According to r²SCAN+rVV10, an N atom (in C12H29N3Ta; bonded to C and Ta, and to Zr of the surface) of the adsorbed product of the step O-H* + Ta(NtBu)(NEt2)3 → O-Ta(NtBu)(NEt2)2* + HNEt2 on OH-terminated m-ZrO2(-111) (4.5 bridging OH nm⁻²) (coverage 0.75 per nm²) (remark: the product may have lower forms) has a bond distance R(N–C) of 1.49 Å, a bond distance R(N–Ta) of 1.94 Å, a distance from adsorbate N to the bonded surface Zr atom of 2.25 Å and a height above the topmost non-hydrogen atom of the adsorbate-free surface of 1.0 Å. According to r²SCAN+rVV10, an N atom (bonded to 2 C and Hf, and to Hf of the surface; one of 2 alike) of intact adsorbed Hf(NMe2)4 on a-HfO2 with F coverage of 6.7 nm⁻² (coverage 0.84 per nm²) (remark: one small patch, and a learned potential made the glass; the surface is metastable, as it has a lower form) has a bond distance R(N–C) of 1.48 Å, a bond distance R(N–Hf) of 2.18 Å, a distance from adsorbate N to the bonded surface Hf atom of 2.38 Å and a height above the topmost non-hydrogen atom of the adsorbate-free surface of -0.3 Å.